DFT results

[r2SCAN] MnNiP6 in C2/m: states at the Fermi level per eV per atom of its element (Mn 3d) = 0.86, states at the Fermi level per eV per atom of its element (Ni 3d) = 0.069, states at the Fermi level per eV per atom of its element (P 3p) = 0.077
[r2SCAN] Zr2Ni4InAl in P-3m1: states at the Fermi level per eV per atom of its element (Zr 4d) = 0.81, states at the Fermi level per eV per atom of its element (Ni 3d) = 0.43, states at the Fermi level per eV per atom of its element (In 5s) = 0.025, states at the Fermi level per eV per atom of its element (In 5p) = 0.62, states at the Fermi level per eV per atom of its element (Al 3p) = 0.52
[r2SCAN] Sn2InPd2RhLa3 in Amm2, orthorhombic: states at the Fermi level per eV per atom of its element (Sn 5s) = 0.024, states at the Fermi level per eV per atom of its element (Sn 5p) = 0.57
[r2SCAN] Au2CuHf in Pmmn, orthorhombic: states at the Fermi level per eV per atom of its element (Hf 5d) = 0.87, states at the Fermi level per eV per atom of its element (Cu 3d) = 0.075, states at the Fermi level per eV per atom of its element (Au 5d) = 0.089
[r2SCAN] Nb3Cu2N in P4132: states at the Fermi level per eV per atom of its element (Nb 4d) = 1.04, states at the Fermi level per eV per atom of its element (Cu 3d) = 0.22, states at the Fermi level per eV per atom of its element (N 2p) = 0.17
[r2SCAN] ZnNiAc in P-6m2, hexagonal: states at the Fermi level per eV per atom of its element (Ac 6d) = 0.76, states at the Fermi level per eV per atom of its element (Ac 5f) = 0.14, states at the Fermi level per eV per atom of its element (Ni 3d) = 0.40, states at the Fermi level per eV per atom of its element (Zn 3d) = 0.008
[r2SCAN] BiTi2 in I4/mmm, tetragonal: states at the Fermi level per eV per atom of its element (Ti 3d) = 0.63, states at the Fermi level per eV per atom of its element (Bi 6s) = 0.007, states at the Fermi level per eV per atom of its element (Bi 6p) = 0.12
[r2SCAN] AlAg3Ba3 in C2/m, monoclinic: states at the Fermi level per eV per atom of its element (Ba 5d) = 0.88, states at the Fermi level per eV per atom of its element (Ag 4d) = 0.037, states at the Fermi level per eV per atom of its element (Al 3p) = 0.73
[r2SCAN] Al3CoSc4 in P4/mmm, tetragonal: states at the Fermi level per eV per atom of its element (Sc 3d) = 0.50, states at the Fermi level per eV per atom of its element (Co 3d) = 0.15, states at the Fermi level per eV per atom of its element (Al 3p) = 0.15
[r2SCAN] Hf3CSe3 in P21/m, monoclinic: states at the Fermi level per eV per atom of its element (Hf 5d) = 0.37, states at the Fermi level per eV per atom of its element (C 2p) = 0.037, states at the Fermi level per eV per atom of its element (Se 4p) = 0.074
[r2SCAN] GaAgLa4O in Cmcm, orthorhombic: states at the Fermi level per eV per atom of its element (La 5d) = 0.27, states at the Fermi level per eV per atom of its element (La 4f) = 0.045, states at the Fermi level per eV per atom of its element (Ag 4d) = 0.018, states at the Fermi level per eV per atom of its element (Ga 4s) = 0.023, states at the Fermi level per eV per atom of its element (Ga 4p) = 0.41, states at the Fermi level per eV per atom of its element (O 2p) = 0.009
[r2SCAN] Mn6Ge2N in P-4m2, tetragonal: states at the Fermi level per eV per atom of its element (Mn 3d) = 0.61, states at the Fermi level per eV per atom of its element (Ge 4s) = 0.021, states at the Fermi level per eV per atom of its element (Ge 4p) = 0.23, states at the Fermi level per eV per atom of its element (N 2p) = 0.045